DFT results

Formula	Theory	Remark	Result
AlH(CH3)2 on Al/Ni-terminated NiAl(110)	rev-vdW-DF2	-	minimum adsorbate–surface Al–Ni distance 2.54 Å; d_min(Al_ads-Al_surf) 2.94 Å; minimum adsorbate–surface H–Ni distance 1.55 Å; r(Al–C) within the adsorbate 1.99 Å; r(Al–H) within the adsorbate 1.90 Å
Al(CH3)Cl2(ads) on Ni(111)	rev-vdW-DF2	a bond is so stretched that an adsorbate may be little more than its pieces; some starts fell apart, so it may be short-lived	minimum adsorbate–surface Al–Ni distance 2.31 Å; minimum adsorbate–surface Cl–Ni distance 2.29 Å; r(Al–C) within the adsorbate 1.95 Å; r(C–H) within the adsorbate 1.10 Å; r(Al–Cl) within the adsorbate 2.26 Å